First-principles data

tetrataenite (NiFe), uniaxial strain ∥ [001]: +1.5% by EAM (force field) → energy relative to the unstrained cell 0.833 meV/atom, uniaxial stress, positive in tension 1.800 GPa
PtZrSSe₃, nanosheet, strained -1.5% along both in-plane axes by PET-OMAD-S (machine-learned potential) → energy relative to the unstrained cell 3.963 meV/atom, mean in-plane stress, positive in tension -1.190 N/m
HfZr2NbO8 (Pmm2), +2.4% biaxial strain in the (001) plane by PET-OMat-S (machine-learned potential) → energy relative to the unstrained cell 20.67 meV/atom, mean in-plane stress, positive in tension 11.82 GPa
Mg₂CdZnO₄ (No. 123), (001)-plane biaxial strain: +1.5% by SevenNet-l3i5 (machine-learned potential) → energy relative to the unstrained cell 3.471 meV/atom, mean in-plane stress, positive in tension 3.239 GPa
TiO2 (Pnma), +2% biaxial strain in the (010) plane by Buckingham (force field) (remark: doubtful: it relaxed to a cell whose proportions differ from the given one's by over 8%) → energy relative to the unstrained cell 8.532 meV/atom, mean in-plane stress, positive in tension 4.049 GPa
Cu₆STe₅ (No. 25), (001)-plane biaxial strain: +1.5% by LDA (remark: doubtful: it includes the strain energy of another functional's geometry) → energy relative to the unstrained cell 4.979 meV/atom
ScCu₂InO₄ (No. 12), uniaxial strain ∥ [001]: +2% by PBEsol → energy relative to the unstrained cell 2.036 meV/atom, uniaxial stress, positive in tension 2.659 GPa
RuCo₄Cu (No. 12), ε = +2.4% along [100], all other strain components zero by MACE-MPA-0 (machine-learned potential) → energy relative to the unstrained cell 6.853 meV/atom, uniaxial stress, positive in tension 7.587 GPa
Mg₃ZnO₄ (No. 123), uniaxial strain ∥ [001]: -4.5% by PET-OMAD-S (machine-learned potential) → energy relative to the unstrained cell 16.37 meV/atom, uniaxial stress, positive in tension -13.11 GPa
Ga₄SeS₃, nanosheet, uniaxially strained in-plane by -1.6%, normal to a shortest lattice vector by PET-OMat-S (machine-learned potential) → energy relative to the unstrained cell 1.594 meV/atom, uniaxial stress, positive in tension -1.094 N/m
Co₃Ni₃Cu₂ (No. 25), (100)-plane biaxial strain: +2% by PBEsol (remark: doubtful) → energy relative to the unstrained cell 10.32 meV/atom
Sn2S3Se (P3m1), -0.75% biaxial strain in the (0001) plane by rev-vdW-DF2 → energy relative to the unstrained cell 1.239 meV/atom, mean in-plane stress, positive in tension -1.080 GPa
A15 trimolybdenum silicide, (110)-plane biaxial strain: -2% by CHGNet 0.3.0 (machine-learned potential) → energy relative to the unstrained cell 10.76 meV/atom, mean in-plane stress, positive in tension -5.890 GPa
Cd2SeTe (R3m), +2% biaxial strain in the (0001) plane by PET-OMAD-S (machine-learned potential) → energy relative to the unstrained cell 5.725 meV/atom, mean in-plane stress, positive in tension 1.457 GPa
trigonal selenium, (0001)-plane biaxial strain: +2.4% by PBE+D3(BJ) → energy relative to the unstrained cell 2.174 meV/atom, mean in-plane stress, positive in tension 0.623 GPa
SnPtS₄ (No. 12), +3% biaxial strain in (001), no Poisson relaxation by optB88-vdW → energy relative to the unstrained cell 13.72 meV/atom, mean in-plane stress, positive in tension 3.127 GPa
Cs₂AlGaS₄ (No. 5), (001)-plane biaxial strain: +2.4% by rev-vdW-DF2 → energy relative to the unstrained cell 2.833 meV/atom, mean in-plane stress, positive in tension 0.660 GPa
Li4AgF5 (C2/m), -0.75% biaxial strain in the (001) plane by PBEsol → energy relative to the unstrained cell 0.652 meV/atom, mean in-plane stress, positive in tension -0.903 GPa
Li₂CdZnP₂ (No. 160), uniaxial strain ∥ [11̄00]: -4.5% by PET-OMat-S (machine-learned potential) → energy relative to the unstrained cell 12.34 meV/atom, uniaxial stress, positive in tension -5.067 GPa
SnWO₅ (No. 26), uniaxial strain ∥ [001]: +2% by MACE-MPA-0 (machine-learned potential) → energy relative to the unstrained cell 0.768 meV/atom, uniaxial stress, positive in tension 0.750 GPa
lithium oxychloride (Li₃OCl) (No. 221), (111)-plane biaxial strain: +2.25% by PET-OMAD-S+D3(BJ) (machine-learned potential) → energy relative to the unstrained cell 4.823 meV/atom, mean in-plane stress, positive in tension 3.099 GPa
FePd₂Pt (No. 47), ε = +1.6% along [010], all other strain components zero by EAM (force field) → energy relative to the unstrained cell 3.159 meV/atom, uniaxial stress, positive in tension 4.507 GPa
marcasite-type osmium diphosphide, uniaxial strain ∥ [100]: +2% by LDA → energy relative to the unstrained cell 6.365 meV/atom, uniaxial stress, positive in tension 7.099 GPa
TiSi₃O₈ (No. 65), (100)-plane biaxial strain: -2.4% by PET-OMAD-S (machine-learned potential) → energy relative to the unstrained cell 21.47 meV/atom, mean in-plane stress, positive in tension -17.76 GPa